BEEF-vdW predicts that HfTa$_{2}$VC$_{3}$ in R3m, #160 (ε$_{biax}$ = -1% in the (0001) plane) has a calculated band gap of 0.00 eV.
Measurements on AlN (adamantine, P63mc) find a band gap of 6.2 eV (300 K). HSE gives AlN in Fmm2 a calculated band gap of 2.41 eV.
PET-OMat-S (machine-learned potential) gives Ni$_{5}$CuSb$_{2}$ in R-3m, #166 a volume of 13.1 Å³ per atom.
mTASK gives Zn$_{3}$STe$_{2}$ in C222, #21 (ε$_{biax}$ = -1.5% in the (001) plane) a calculated band gap of 1.51 eV.